Task: estimate the DFT-PBEsol result for tetragonal AgRaSF (P4/nmm).
Answer: heat of formation -2.0 eV/atom

Q: What does PBEsol+D3(BJ) give for tetragonal Sr₃Al₂O₆ (tristrontium aluminate) (I4/mmm) ((100) in-plane biaxial strain of -1.2%)?
A: The directionally averaged hole effective mass (harmonic mean) is 1.046 m0.

Q: What does vdW-DF-C09 give for orthorhombic cesium yttrium mercury selenide CsYHgSe₃ (Cmcm)?
A: The directionally averaged hole effective mass (harmonic mean) is 0.439 m0.

Q: What does PET-OMAD-S (machine-learned potential) give for orthorhombic Al₂B₅N₄As₃ (Imm2)?
A: The mean atomic volume is 12 Å³/atom.

Q: What does HSE06+D3 give for orthorhombic C₄H₆N₂S₂Ge (Pmmn)?
A: The mean atomic volume is 14 Å³/atom.

Experiment gives PbO2 (Pbcn) a formation enthalpy of -63.2 kcal/mol (α, 298 K).
Task: estimate the DFT (LDA) result for scrutinyite (lead dioxide) (remark: doubtful: it includes the strain energy of another functional's geometry).
Answer: heat of formation -1.2 eV/atom

Q: What does GW (G0W0 from r²SCAN) give for monoclinic gallium fluoride Ga₂F₃ (C2/m)?
A: The theoretical energy gap is 3.9 eV.

Task: estimate the DFT-r2SCAN result for MgCd4Zn3S8 (P3m1) (+1.6% uniaxial strain along [0001], other dimensions held).
Answer: theoretical direct band gap 1.685 eV